{"compound": "ScGaN2", "space_group": "No. 156", "system": "in the unit cell of GaAlN2", "method": "GW (G₀W₀@PBE)", "calculated minimum direct energy gap [eV]": 4.402}